r²SCAN gives FeInF6 [R-3, #148] (remark: not the ground state) a D_calc of 4.346 g/cm3, an average nearest-neighbor distance of 1.952 Å and a c-axis length of 13.99 Å.

HISS+SOC gives CsCuC2 [P4/mmm, #123] (on the lattice of RbCuC2) a lowest zone-centre optic mode frequency (negative when imaginary) of 18.12 cm⁻¹.

GGA-PBEsol predicts that KHBr2 [P63/mmc, #194] has a formation energy of -1.13 eV/atom.

BEEF-vdW predicts that Hf2SnS4TeSe [Cm, #8] (+1.12% shear strain between [100] and [010]) has an electronic DOS in a window of about ±0.2 eV centered on the Fermi energy of 0.225 states/eV per atom, a total energy per atom referenced to zero strain of 0.084 meV atom⁻¹ and a shear component of the stress tensor of 0.086 GPa.